Calculated properties

[B2GP-PLYP-D3(BJ)//ωB97X-D3(BJ)] gas-phase dissociation GaMe2(StBu) → GaMe2 + StBu (remark: not checked against measurements): 0 K bond dissociation energy = 3.65 eV
[r2SCAN-D4//ωB97X-D3(BJ)] the gas-phase dissociation Sn(OMe) → Sn + OCH3 (remark: not checked against measurements; an atom's spin-orbit lowering may be too small): 0 K bond dissociation energy = 3.05 eV
[r2SCAN-D4//ωB97X-D3(BJ)] the gas-phase dissociation GaMe2(PH3) → GaMe2 + PH3 (remark: not checked against measurements): 0 K bond dissociation energy = 0.40 eV
[B2GP-PLYP-D3(BJ)//ωB97X-D3(BJ)] reaction SnI(g) → Sn(g) + I(g) (remark: not checked against measurements; an atom's spin-orbit lowering may be too small): 0 K bond dissociation energy = 2.83 eV
[PBE0-D3(BJ)//ωB97X-D3(BJ)] gas-phase dissociation ZnMe(NHtBu) → Zn(NHtBu) + CH3 (remark: not checked against measurements): 0 K bond dissociation energy = 3.15 eV
[r2SCAN-D4//ωB97X-D3(BJ)] unimolecular gas-phase decomposition of Fe(CO)2(NO)2 to Fe(CO)(NO)2 + CO (remark: not checked against measurements): 0 K bond dissociation energy = 1.75 eV
[ωB97M-V//ωB97X-D3(BJ)] the gas-phase dissociation InCl2(NHtBu) → InCl(NHtBu) + Cl (remark: not checked against measurements): 0 K bond dissociation energy = 3.90 eV
[r2SCAN-D4//ωB97X-D3(BJ)] the gas-phase dissociation Hf(OtBu)3 → Hf(OtBu)2 + OtBu (remark: not checked against measurements): 0 K bond dissociation energy = 5.29 eV
[CCSD(T)//ωB97X-D3(BJ)] PtBr2 + Br channel of gas-phase PtBr3 dissociation (remark: not checked against measurements): 0 K bond dissociation energy = 1.52 eV
[CCSD(T)//ωB97X-D3(BJ)] PO2 + Cl channel of gas-phase PO2Cl dissociation (remark: not checked against measurements): 0 K bond dissociation energy = 3.43 eV
[r2SCAN-D4//ωB97X-D3(BJ)] TiCl2(NH2) + Cl channel of gas-phase TiCl3(NH2) dissociation (remark: not checked against measurements): 0 K bond dissociation energy = 4.27 eV
[r2SCAN-D4//ωB97X-D3(BJ)] SiF2(NH2) + F channel of gas-phase SiF3(NH2) dissociation (remark: not checked against measurements): 0 K bond dissociation energy = 6.84 eV